First-principles data

1. unsupported 4-cation-layer (100) slab cleaved from ferroelectric o-ZrO2 (Pca21), polar axis ∥ c, surface O-to-F exchange (2 F per O) at a coverage of 2 exchanged O per 26 Å² on each face: r²SCAN+rVV10 (remark: not checked against measurements; the k-mesh can miss a band edge) ionization energy averaged over both surfaces 9.56 eV, E_ea averaged over the two sides 4.93 eV, calculated band gap (counting any surface states) 4.63 eV
2. unsupported (011) nanosheet comprising 8 cationic layers of m-HfO2 (P21/c), zero adsorbate coverage: r²SCAN+rVV10 (remark: the same calculation in HSE06 missed its lab check; the k-mesh can miss a band edge) average bulk-referenced IP of the two surfaces 6.36 eV
3. unsupported (100) nanosheet comprising 6 cationic layers of m-Hf0.5Zr0.5O2 (P21/c), alternating Hf/Zr layers, NH substituted for O at 2 site(s) per 27 Å² cell on each side: one-shot HSE06 on r²SCAN+rVV10 orbitals and geometries (remark: this method missed its lab check; sensitive to the arrangement of H; the k-mesh can miss a band edge) average bulk-referenced IP of the two surfaces 6.88 eV